crystal & symmetry & system & functional & remark & result \\
\hline
WSi2 & I4/mmm & W on Si's site paired with one Si vacancy & r2SCAN & not checked against measurements; uses lower magnetic states in which it wasn't relaxed; may not be converged with the cell's size & binding energy (positive if they attract) (Si vacancy and W on Si's site) 1.84 eV \\
adjacent in-plane (Cl_S)2 pair in free-standing monolayer 2H-MoS₂ & - & - & rev-vdW-DF2 & not checked against measurements & binding energy (positive if they attract) (between neutral defects) 0.28 eV \\